Within DFT-LDA, the TiNbGe4 (1 1 0) surface (F222) (8.6 Å thick film) is found to have an E_vac − EF of 4.34 eV.

the Hg2AsI (11-20) surface (R3m) (4.5 Å thick film) was studied in PET-OMat-S (machine-learned potential), where its surface formation energy equals 0.01 J/m2.

Within B3LYP, the neutral S vacancy in CsLaS2 (R-3m) (28-atom supercell, +2% in-plane biaxial strain, (0001)-oriented in the ordered crystal's frame) is found to have a calculated width of the largest electronic gap close to EF of 3.321 eV, a calculated occupied-unoccupied gap of 0.608 eV, a total spin magnetic moment of the cell of 0.000 μB and a largest local spin magnetic moment μ_spin of 0.000 μB.

A (10-10)-oriented film of CaLi2 (thickness ≈ 11 Å, Ba substituted for the outermost Ca) was studied in GGA-PBEsol, where its E_vac − EF equals 2.29 eV.